Computed values

At the rev-vdW-DF2 level, a two-dimensional crystal of MnTiI₆ (#146) (1 layer) shows a formation energy per atom of -0.9 eV/atom.
According to DFT-PBE, tetragonal perovskite strontium zirconium oxide has a formation energy per atom of -3.3 eV/atom. In the lab, SrZrO3 (Pnma) shows a formation enthalpy of -1767.3 kJ/mol, or -3.6634 eV/atom (298 K).
According to DFT (LDA), Na₂Se₂S (#36) has a formation energy per atom of -0.7 eV/atom.
According to DFT-PBE, a two-dimensional crystal of 1T-tantalum disulphide (1 layer) (remark: doubtful: it includes the strain energy of another functional's geometry) has a formation energy per atom of -1.1 eV/atom.
At the DFT-PBE level, TiMoC (P3m1) shows a formation energy per atom of -0.5 eV/atom.
At the DFT-PBE level, a sheet of NbWS4 (Pmma) (1 layer) (remark: doubtful: it includes the strain energy of another functional's geometry) shows a formation energy per atom of -0.9 eV/atom.
According to SevenNet-l3i5+D3(BJ) (machine-learned potential), Y₂BiSbO₇ (#74) has a formation energy per atom of -2.5 eV/atom.
At the PBEsol+D3 level, indium mononitride (InN) shows a formation energy per atom of -0.2 eV/atom. Measurements on it find a formation enthalpy of -21 kJ/mol, or -0.109 eV/atom (wurtzite, 298 K).